Computed values

Formula & Symmetry & System & Method & Remark & Result \\
\hline
dissociation of adsorbed SiF3CH3 into adsorbed SiF2CH3 and F on Ru(0001) & - & - & r²SCAN+rVV10//rev-vdW-DF2 & the same calculation in rev-vdW-DF2 missed its lab check; DFT didn't follow the whole path & activation barrier from the adsorbed reactant 0.30 eV; energy of the transition state relative to the gas-phase reactant -0.13 eV \\
Si0.5Ge0.5(100)-(2×1), with one F on each dimer atom & - & etch step (*Ge)2(*GeF)SiF + F(g) → (*Ge)2SiF2 + *GeF• (F• breaking the Si-Ge dimer bond, from the Si side), at a site where one Si atom starts bonded to F at 1.59, Ge at 2.38, Ge at 2.39, Ge at 2.46 Å, 1.22 nm² cell & r²SCAN+rVV10 & one random arrangement of the alloy & length of the new Si-F bond in the product 1.59 Å \\
(0001) face of beta-Si3N4 bearing 6.0 NH2 and 6.0 NH species per square nanometre & - & I atom (bonded to Hf; accepting 2 H bonds from N; one of 4 alike) of intact adsorbed HfI4, coverage 0.67 per nm² & PBEsol ΔSCF on r²SCAN+rVV10 geometries & not checked against measurements & core-level I 3d5/2 binding-energy shift (relative to I bonded to Hf in gaseous HfI4) -2.84 eV \\
L12 TaRh3 & - & r2SCAN structure & DFT-PBEsol & - & product ρλ of resistivity and mean free path (constant mean free path) 9.79 ×10⁻¹⁶ Ω m² \\
gas-phase electron-impact dissociative ionization e + SiHI2 → SiI2⁺ + H + 2e & - & - & r²SCAN-D4//ωB97X-D3(BJ) & not checked against measurements & thermochemical threshold energy at 0 K 10.74 eV \\
Cu & Fm-3m, #225 & unsupported 2.32-nm-thick nanosheet with (100) faces, made, 13 atomic layers & RPBE on rescaled r²SCAN geometries & not checked against measurements & excess energy over the bulk crystal (0 K) 0.079 eV/atom; excess energy per nominal surface area (0 K) 1.22 J/m² \\
bare TiN(100) slab & - & reaction C2H5O* + H2 → EtOH + H* at a full inhibitor layer of ethanol (bound by EtOH → C2H5O* + ½ H2; 6.7 per nm²), 1.78 nm² cell & RPBE//r²SCAN+rVV10 & r2SCAN+rVV10 missed its lab check on layers' densities and losses & activation barrier (from the adsorbed state) 0.45 eV; transition-state energy (relative to the separated reactants) 0.93 eV; reaction energy (from the separated reactants to the adsorbed products) 0.85 eV; reaction energy (from the separated reactants to the separated products) 1.00 eV; desorption energy of the gaseous product 0.15 eV \\
a free-standing (100) film of 8 cation layers cut from polar orthorhombic (Pca21) ZrO2 & - & polar axis c, bare & r²SCAN+rVV10 & not checked against measurements & mean bond length of O bound to 2 cations (at the surface) 2.02 Å; mean Bader charge of O bound to 2 cations (at the surface) -1.27 e; mean bond length of O bound to 3 cations (at the surface) 2.10 Å; mean Bader charge of O bound to 3 cations (at the surface) -1.32 e; mean bond length of O bound to 4 cations (at the surface) 2.24 Å; mean Bader charge of O bound to 4 cations (at the surface) -1.35 e \\
indium phosphide (InP) & - & As incorporated on the P sublattice (As_P), neutral & r²SCAN + T-matrix and Boltzmann transport & this method missed its lab check & lattice thermal conductivity at 300 K (1e17 defects/cm³) 64.2 W/(m K); lattice thermal conductivity at 300 K (1e18 defects/cm³) 63.6 W/(m K); lattice thermal conductivity at 300 K (1e19 defects/cm³) 59.4 W/(m K); lattice thermal conductivity at 300 K (1e20 defects/cm³) 42.2 W/(m K); lattice thermal conductivity at 300 K (1e21 defects/cm³) 22.0 W/(m K) \\
CH2C(CH2)N adsorbed on Si-terminated NiSi2(111) & - & - & optB88-vdW//rev-vdW-DF2 & the same calculation in rev-vdW-DF2 missed its lab check & formation energy (against CH4(g), NH3(g) and H2(g)) 2.70 eV \\
bare Ge(100), with buckled dimers (p(2×2)) & - & reaction PCl3 → PCl2* + Cl*, 1.28 nm² cell & r²SCAN+rVV10 & - & P-Ge distance at the transition state (a bond that the reaction forms) 2.90 Å; Cl-Ge distance at the transition state (a bond that the reaction forms) 3.06 Å; P-Cl distance at the transition state (a bond that the reaction breaks) 2.17 Å; lower bound on the transition state's imaginary frequency 48 cm-1; zero-point correction to the transition-state energy (relative to the separated reactants) 0.00 eV \\
niobium rhenium silicide (NbReSi) & P-62m, #189 & r2SCAN structure & r²SCAN + spin-orbit coupling + Boltzmann transport with a constant mean free path & the same calculation in r2SCAN missed its lab check; so anisotropic that a polycrystal's value can lie far from the mean & ordinary weak-field Hall coefficient at 295 K (negative if electron-like) (field along a) -1.19 ×10⁻¹⁰ m³/C; ordinary weak-field Hall coefficient at 295 K (negative if electron-like) (field along c) -2.30 ×10⁻¹⁰ m³/C; ordinary weak-field Hall coefficient at 295 K (negative if electron-like) (averaged over directions) -1.56 ×10⁻¹⁰ m³/C \\
isolated Y adatom on an unsupported 1T-SnS2 monolayer & - & - & DFT-HSE06 & depends on the cell's size; such values missed their lab check & transition level above valence band (0/-1) 2.63 eV; transition level below conduction band (0/-1) -0.10 eV; transition level relative to the vacuum level (0/-1) -4.82 eV \\
w-AlN:B with B at 25% of cation sites & - & stress-free, one quasi-random Al36B12N48 cell & DFT-r2SCAN & - & static permittivity perpendicular to c (at fixed strain) 8.85; static permittivity along c (at fixed strain) 11.56 \\
amorphous InGaZnO4 of low density (4.75 g/cm³) & - & O atom (neighbours Zn at 1.86 Å (which has 3 O), Ga at 1.93 Å (4 O), Ga at 1.98 Å (5 O); 3.73 Å from the defect) at an O vacancy (charge +2; the missing O was bonded to 2 In and 1 Zn; nearest metals In at 2.5 Å, Zn at 2.6 Å, In at 2.7 Å, Ga at 3.3 Å and Ga at 3.6 Å) & HSE06 ΔSCF on r²SCAN geometries & not checked against measurements; a learned potential made the glass; the structure isn't a minimum in HSE06; includes a lasting rearrangement of the glass; without the cell's charged background, about 0.2 eV higher per unit of positive charge & core-level O 1s binding-energy shift (relative to its element's mean in the defect-free film) 0.74 eV \\
gaseous TiO & - & name: titanium monoxide & binary-encounter-Bethe (BEB) theory on Hartree-Fock orbitals with an ωB97M-V threshold & not checked against measurements; Hartree-Fock's electronic state may differ from DFT's & peak total electron-impact ionization cross section 5.77 Å²; electron energy at the peak of the ionization cross section 68 eV \\